According to r2SCAN + spin-orbit coupling, Ni6Rh5Pt [Immm] has an orbital moments (spins along b, Pt) of 0.102 μB. At the r2SCAN + spin-orbit coupling level, VCrMn2 [P4/mmm] shows a magnetic anisotropy constant of 0.020 MJ/m³ and a magnetic anisotropy energy of 0.0017 meV per magnetic atom. According to r2SCAN + spin-orbit coupling, triclinic CoNi₂Pt₆ [P-1] has an orbital moments (spins along [−0.85 0.21 1], Co) of 0.050 μB, an orbital moments (spins along [−0.85 0.21 1], Ni) of 0.012 μB, an orbital moments (spins along [0.48 1 0.01], Co) of 0.059 μB and an orbital moments (spins along [0.48 1 0.01], Ni) of 0.012 μB. According to r2SCAN, the 193Ir Mössbauer spectrum of Y4Ir2Ag [R-3m] has a quadrupole splitting (Ir) of 0.35 mm/s, a field gradient Vzz (Ir) of 2.24 ×10²¹ V/m² and a field gradient's asymmetry (Ir) of 0.00.